RPBE gives P_W substitutional defect at the coincidence-site interface of tetragonal-phase WSi₂(110) and Ta-terminated WC-structured TaN(0001) (area per solute 0.71 nm², supercell with 4:9 surface cells, rotation angle 0.2°, in-plane strains in TaN of 3.1% and 2.3%) (remark: the same calculation in r2SCAN missed its lab check; an idealized interface, with no sites tried inside the TaN; the conductor would break within itself first) a Rice-Wang change in work of separation per solute atom, solute on the WSi₂ fracture surface (negative if embrittling) of -0.96 eV. r2SCAN gives Zn-doped Ir Σ5 (310)[001] symmetric tilt grain boundary (fcc) (Γ = 1/0.94 atoms/nm²) (remark: only its sign was checked against measurements) a solute-induced change in the work of separation per solute atom in the Rice-Wang model, lowest-energy site on either fracture surface (negative = embrittling) of -1.13 eV and a change in work of separation per unit area (solute at its most stable site on either fracture surface) of -0.19 J m⁻². PBEsol predicts that Nb at the coincidence interface of Ru(0001) with bcc Ta(110) (one solute atom per 0.76 nm², matched at 6:5 surface cells, rotated by 19.5°, Ta strained by 0.2% and -1.8%) (remark: the same calculation in r2SCAN missed its lab check; an idealized interface, with no sites tried inside the Ta; the conductor would break within itself first) has a Rice-Wang ΔW_sep per solute, solute retained on the cleaved Ru surface (< 0 embrittling) of -0.31 eV. r2SCAN predicts that Ga solute at the Σ5(210)[001] STGB in bcc Mo (Γ = 1/0.89 atoms/nm²) (remark: only its sign was checked against measurements) has a solute-induced change in the work of separation per solute atom in the Rice-Wang model, lowest-energy site on either fracture surface (negative = embrittling) of -1.16 eV and a change in work of separation per unit area (solute at its most stable site on either fracture surface) of -0.21 J m⁻². RPBE predicts that the Ta_Cu substitutional defect at the (112) symmetric [11̄0]-tilt grain boundary in θ-CuAl₂ (Γ = 1/0.83 atoms/nm²) (remark: not checked against measurements; may depend strongly on the coverage; the fracture surfaces are metastable) has a change in ideal work of separation per segregant atom, Rice-Wang thermodynamic model, segregant remaining at its as-fractured site (negative if embrittling) of 0.97 eV. PBEsol predicts that silicon segregated at the Cu(111)∥Al-terminated wz-AlN(0001) coincidence interface (area per solute 0.72 nm², supercell with 13:9 surface cells, rotation angle 13.9°, in-plane strains in AlN of -2.2% and -2.2%) (remark: the same calculation in r2SCAN missed its lab check; an idealized interface, with no sites tried inside the AlN; the conductor would break within itself first) has a Rice-Wang ΔW_sep per solute, solute retained on the cleaved Cu surface (< 0 embrittling) of -0.18 eV. RPBE+D4 gives Co substituting for Ti at the coincidence interface of C54 TiSi2(001) with two sheets of graphene (one solute atom per 0.59 nm², matched at 1:4 surface cells, rotated by 0.1°, graphene strained by -2.8% and -3.4%, with a the shortest axis and c the longest) (remark: the same calculation in r2SCAN missed its lab check; an idealized interface, with no sites tried inside the graphene; its dispersion energy is unsure; its electronic state is unsure; the fracture surfaces are metastable) a Rice-Wang change in work of separation per solute atom, solute on the TiSi₂ fracture surface (negative if embrittling) of -0.23 eV. PBEsol predicts that Cl at the coincidence interface of W(001) with TiN(001) (one solute atom per 0.80 nm², matched at 8:9 surface cells, rotated by 45°, TiN strained by -0.2% and -0.2%) (remark: the same calculation in r2SCAN missed its lab check; an idealized interface, with no sites tried inside the TiN; a lower, rearranged form isn't counted) has a Rice-Wang change in work of separation per solute atom, solute on the TiN fracture surface (negative if embrittling) of -2.37 eV. PBEsol gives NiSi (MnP-type), (011) twin boundary, Zn on Ni site (Γ = 1/0.66 atoms/nm²) (remark: not checked against measurements) a change in ideal work of separation per segregant atom, Rice-Wang thermodynamic model, segregant remaining at its as-fractured site (negative if embrittling) of -0.51 eV. r2SCAN predicts that Sb at the [001] Σ13 (320) symmetric tilt grain boundary in fcc Cu (Γ = 1/0.69 atoms/nm²) (remark: only its sign was checked against measurements) has a solute-induced change in the work of separation per solute atom in the Rice-Wang model, lowest-energy site on either fracture surface (negative = embrittling) of -1.34 eV and a change in work of separation per unit area (solute at its most stable site on either fracture surface) of -0.31 J m⁻². r2SCAN predicts that Ru substituting for Ti at the coincidence interface of C54 TiSi2(001) with Ru(0001) (interfacial solute concentration 1 atom per 0.79 nm², surface meshes matched 1:3, azimuthal rotation 29.9°, epitaxial strains in Ru of 2% and 1.4%, Miller indices for a < b < c) (remark: this method missed its lab check; an idealized interface, with no sites tried inside the Ru; the conductor would break within itself first) has a Rice-Wang change in work of separation per solute atom, solute on the TiSi₂ fracture surface (negative if embrittling) of -0.26 eV and a change in work of separation per unit area, solute on the TiSi₂ fracture surface of -0.05 J m⁻². r2SCAN predicts that substitutional Cl on the Ni site at the coincidence-site interface of Si-terminated NiSi₂(111) and Si-terminated 3C-SiC(111) (area per solute 1.13 nm², supercell with 9:13 surface cells, rotation angle 13.9°, in-plane strains in SiC of 2.9% and 2.9%) (remark: this method missed its lab check; an idealized interface, with no sites tried inside the SiC; the conductor would break within itself first) has a Rice-Wang change in work of separation per solute atom, solute on the NiSi₂ fracture surface (negative if embrittling) of -2.87 eV and a change in work of separation per unit area, solute on the NiSi₂ fracture surface of -0.41 J m⁻². PBEsol predicts that H at the Σ5 (210)[001] symmetric tilt grain boundary in fcc Ag (one solute atom per 0.75 nm²) (remark: only its sign in r2SCAN was checked against measurements) has a change in ideal work of separation per segregant atom, Rice-Wang thermodynamic model, segregant remaining at its as-fractured site (negative if embrittling) of -0.38 eV. r2SCAN predicts that Mg→Al substitution (Mg in place of Al) at the Σ3 (111)[11̄0] symmetric tilt GB in CsCl-structure RuAl (Γ = 1/0.62 atoms/nm²) (remark: not checked against measurements; the fracture surfaces are metastable) has a solute-induced change in the work of separation per solute atom in the Rice-Wang model, lowest-energy site on either fracture surface (negative = embrittling) of -0.43 eV, a change in work of separation per unit area (solute at its most stable site on either fracture surface) of -0.11 J m⁻² and a free surface segregation energy E_seg (bulk RuAl substitutional reference, solute in its lowest-energy site on either fracture surface, exothermic negative) of -1.49 eV. PBEsol gives boron at the Σ13 (431)[1̄11] symmetric tilt boundary of body-centered cubic W (Γ = 1/1.02 atoms/nm²) (remark: only its sign in r2SCAN was checked against measurements) a change in ideal work of separation per segregant atom, Rice-Wang thermodynamic model, segregant remaining at its as-fractured site (negative if embrittling) of 0.70 eV. r2SCAN predicts that ruthenium at the coincidence-lattice interface between the (111) face of Ir and the (0001) face of Ti (A = 1.02 nm² per solute, coincidence lattice of 16:13 surface meshes, azimuthal rotation 13.9°, Ti strained by 2.7% and 2.7%) (remark: this method missed its lab check; an idealized interface, with no sites tried inside the Ti; the interface's composition is only metastable; a lower structure may exist; the conductor would break within itself first) has a Rice-Wang ΔW_sep per solute, solute retained on the cleaved Ti surface (< 0 embrittling) of 0.06 eV and a ΔW_sep per unit area, solute staying with the Ti slab on separation of 0.01 J m⁻². RPBE+D4 gives Mn at the coincidence interface between Rh(111) and bilayer graphene (one solute in every 0.81 nm², 13:16 surface cells coincident, 13.9° twist, graphene lattice strained by -1.6% and -1.6%) (remark: the same calculation in r2SCAN missed its lab check; an idealized interface, with no sites tried inside the graphene; its dispersion energy is unsure; its electronic state is unsure) a Rice-Wang ΔW_sep per solute, solute retained on the cleaved Rh surface (< 0 embrittling) of -0.10 eV. r2SCAN gives Cu substituting for Ni at the coincidence interface of NiAl(110) with Si-terminated 3C-SiC(111) (one solute atom per 1.16 nm², matched at 10:14 surface cells, rotated by 10.9°, SiC strained by 1.4% and -0.6%) (remark: this method missed its lab check; an idealized interface, with no sites tried inside the SiC) a Rice-Wang change in work of separation per solute atom, solute on the NiAl fracture surface (negative if embrittling) of -0.14 eV and a change in work of separation per unit area, solute on the NiAl fracture surface of -0.02 J m⁻². RPBE gives Cr at the coincidence interface of Cu(111) with Ta-terminated WC-type TaN(0001) (one solute atom per 0.66 nm², matched at 4:3 surface cells, rotated by 30°, TaN strained by -0.6% and -0.6%) (remark: the same calculation in r2SCAN missed its lab check; an idealized interface, with no sites tried inside the TaN; the conductor would break within itself first) a Rice-Wang change in work of separation per solute atom, solute on the TaN fracture surface (negative if embrittling) of -0.06 eV. rev-vdW-DF2 predicts that Zn at the Cu(111)/h-BN interface (coherent, 2 BN layers) (area per solute 0.66 nm², supercell with 1:1 surface cells, rotation angle 0°, in-plane strains in BN of 0.7% and 0.7%) (remark: the same calculation in r2SCAN missed its lab check; an idealized interface, with no sites tried inside the BN) has a Rice-Wang ΔW_sep per solute, solute retained on the cleaved Cu surface (< 0 embrittling) of -0.05 eV. r2SCAN predicts that manganese substituted for ruthenium at the coincidence-site-lattice (CSL) interface of RuAl(110) and Ti(0001) (A = 1.26 nm² per solute, coincidence lattice of 10:18 surface meshes, azimuthal rotation 5.3°, Ti strained by -2.2% and -4.2%) (remark: this method missed its lab check; an idealized interface, with no sites tried inside the Ti; the conductor would break within itself first) has a Rice-Wang change in work of separation per solute atom, solute on the RuAl fracture surface (negative if embrittling) of -0.68 eV and a change in work of separation per unit area, solute on the RuAl fracture surface of -0.09 J m⁻². PBEsol predicts that Mn occupying Ni sites at the coincidence-lattice interface of NiAl(110) against Ta-terminated TaN(0001) (WC structure) (area per solute 1.51 nm², supercell with 13:20 surface cells, rotation angle 16.1°, in-plane strains in TaN of 1.5% and -0.6%) (remark: the same calculation in r2SCAN missed its lab check; an idealized interface, with no sites tried inside the TaN; the conductor would break within itself first) has a Rice-Wang change in work of separation per solute atom, solute on the TaN fracture surface (negative if embrittling) of 1.07 eV. r2SCAN predicts that Ta-for-Ru substitution at the coincidence-site-lattice interface of RuAl(110) with O-terminated α-quartz SiO₂(0001) (area per solute 1.26 nm², supercell with 10:6 surface cells, rotation angle 0°, in-plane strains in SiO₂ of 1.1% and -1%) (remark: this method missed its lab check; an idealized interface, with no sites tried inside the SiO2; the partner has distorted; may not be fully relaxed; the host has moments that may be an artifact; the interface was relaxed in a higher electronic state; the conductor would break within itself first; the fracture surfaces are metastable; the bare oxygen-rich face may have a lower form) has a Rice-Wang change in work of separation per solute atom, solute on the RuAl fracture surface (negative if embrittling) of 0.13 eV and a change in work of separation per unit area, solute on the RuAl fracture surface of 0.02 J m⁻². PBEsol predicts that indium at the coincidence-lattice interface between the (110) face of Mo and the (0001) face of Ru (A = 1.05 nm² per solute, coincidence lattice of 15:16 surface meshes, azimuthal rotation 24.7°, Ru strained by 3% and 0.9%) (remark: the same calculation in r2SCAN missed its lab check; an idealized interface, with no sites tried inside the Ru) has a Rice-Wang ΔW_sep per solute, solute retained on the cleaved Ru surface (< 0 embrittling) of -1.36 eV. PBEsol predicts that substitutional Cu (for Al) at the NiAl(110)‖Ta(110) coincidence interface with bcc Ta (A = 0.70 nm² per solute, coincidence lattice of 2:3 surface meshes, azimuthal rotation 0°, Ta strained by 0.1% and 0.1%) (remark: the same calculation in r2SCAN missed its lab check; an idealized interface, with no sites tried inside the Ta; the conductor would break within itself first) has a Rice-Wang ΔW_sep per solute, solute retained on the cleaved Ta surface (< 0 embrittling) of 1.66 eV. RPBE predicts that cobalt segregated at the Mo(110)∥N-terminated wz-AlN(0001̄) coincidence interface (area per solute 0.84 nm², supercell with 6:5 surface cells, rotation angle 19.5°, in-plane strains in AlN of 1.4% and -0.6%) (remark: the same calculation in r2SCAN missed its lab check; an idealized interface, with no sites tried inside the AlN; includes a transfer of charge that parted faces wouldn't have) has a Rice-Wang change in work of separation per solute atom, solute on the AlN fracture surface (negative if embrittling) of -1.04 eV. PBEsol predicts that Cl_Mo substitutional defect at the coincidence-site interface of tetragonal-phase MoSi₂(110) and N-terminated WC-structured TaN(0001) (area per solute 0.71 nm², supercell with 4:9 surface cells, rotation angle 0.1°, in-plane strains in TaN of 2.8% and 2.5%) (remark: the same calculation in r2SCAN missed its lab check; an idealized interface, with no sites tried inside the TaN; may depend strongly on the coverage; the fracture surfaces are metastable) has a Rice-Wang change in work of separation per solute atom, solute on the MoSi₂ fracture surface (negative if embrittling) of -4.50 eV. RPBE predicts that Rh-substituting Nb at the [001] symmetric tilt Σ5 (310) grain boundary in CsCl-type RhAl (Γ = 1/0.84 atoms/nm²) (remark: not checked against measurements) has a solute-induced change in the work of separation per solute atom in the Rice-Wang model, lowest-energy site on either fracture surface (negative = embrittling) of 0.60 eV. PBEsol gives the Co atom at the coherent Rh/Ru interface with Rh(111) ∥ Ru(0001) (A = 0.75 nm² per solute, coincidence lattice of 1:1 surface meshes, azimuthal rotation 0°, Ru strained by -0.6% and -0.6%) (remark: the same calculation in r2SCAN missed its lab check; an idealized interface, with no sites tried inside the Ru; the conductor would break within itself first) a Rice-Wang ΔW_sep per solute, solute retained on the cleaved Rh surface (< 0 embrittling) of -0.18 eV. r2SCAN+rVV10 predicts that Pd at the coincidence interface between Cu(111) and bilayer graphene (one solute in every 0.66 nm², 12:13 surface cells coincident, 16.1° twist, graphene lattice strained by -1.5% and -1.5%) (remark: the same calculation in r2SCAN missed its lab check; an idealized interface, with no sites tried inside the graphene) has a Rice-Wang ΔW_sep per solute, solute retained on the cleaved Cu surface (< 0 embrittling) of 0.06 eV and a ΔW_sep per unit area, solute staying with the Cu slab on separation of 0.01 J m⁻². PBEsol predicts that Ru at the coincidence interface of Rh(111) with β-Si3N4(0001) (one solute atom per 1.56 nm², matched at 25:3 surface cells, rotated by 30°, Si3N4 strained by 2% and 2%) (remark: the same calculation in r2SCAN missed its lab check; an idealized interface, with no sites tried inside the Si3N4; the fracture surfaces are metastable; includes a transfer of charge that parted faces wouldn't have) has a Rice-Wang change in work of separation per solute atom, solute on the Si₃N₄ fracture surface (negative if embrittling) of 1.87 eV. r2SCAN gives Mg_Si at the (113) twin boundary in C54 TiSi₂ (0.72 nm² of boundary area per solute atom, cell axes in order of increasing length a, b, c) (remark: not checked against measurements; the fracture surfaces are metastable) a solute-induced change in the work of separation per solute atom in the Rice-Wang model, lowest-energy site on either fracture surface (negative = embrittling) of -0.48 eV, a change in work of separation per unit area (solute at its most stable site on either fracture surface) of -0.11 J m⁻² and a free surface segregation energy E_seg (bulk TiSi₂ substitutional reference, solute in its lowest-energy site on either fracture surface, exothermic negative) of -2.10 eV.